{"compound": "NiV2O6", "space_group": "C2/c", "system": "(001) surface, 8.0 Å film", "method": "DFT-HSE06", "remark": "doubtful: two programs disagree under PBEsol", "calculated VBM–CBM gap [eV]": 3.95}
{"compound": "Co-Ni-Pt compound Co₃NiPt₄", "space_group": "P1", "method": "EAM (force field)", "transverse sound velocity v_t of the polycrystalline aggregate [km s⁻¹]": 1.917, "Debye temperature from elastic constants [K]": 275.3}
{"compound": "(100)-oriented ordered SnS₀.₂Se₀.₈ surface", "space_group": "I4/mmm", "system": "film thickness 8.4 Å", "method": "TM", "remark": "doubtful: it includes the strain energy of another functional's geometry", "surface energy per unit area [J/m^2]": 0.27}
{"compound": "(112̄0)-oriented KInSbH surface", "space_group": "R3m", "system": "film thickness 13.6 Å", "method": "MS-PBEl", "calculated VBM–CBM gap [eV]": 1.32}
{"compound": "gold gallium sulfide AuGaS₂", "space_group": "Cc", "method": "DFT-PBEsol", "hole effective mass (harmonic mean over directions) [m_0]": 0.359, "arithmetic mean of the Voigt and Reuss shear moduli [GPa]": 17.48, "aggregate Young's modulus Y (VRH) [GPa]": 44.20, "Poisson's ratio (Voigt–Reuss–Hill average)": 0.264, "longitudinal sound velocity v_l (polycrystalline) [km s⁻¹]": 2.882}
{"compound": "Sc-Rh-Co-Zn compound Sc₄RhCo₂Zn", "space_group": "R3̄m", "system": "point defect Ni_Rh, on 1 of 4 sublattice sites", "method": "DFT-r2SCAN", "lattice parameter a [Å]": 4.534, "lattice parameter c [Å]": 22.33, "⟨d_NN⟩ (dopant site, 8-fold coordination) [Å]": 2.748, "volumetric strain based on volume per atom [%]": -0.427}
{"compound": "strontium indium oxide Sr₃InO", "space_group": "Pmma", "system": "neutral point defect V_O, supercell size: 30 atoms, reference: pure elements", "method": "MACE-MPA-0 (machine-learned potential)", "defect formation enthalpy ΔH_f [eV]": 5.60}
{"compound": "gallium aluminum selenide GaAlSe₃", "space_group": "Cc", "method": "DFT-HSE06", "calculated VBM–CBM gap [eV]": 2.49}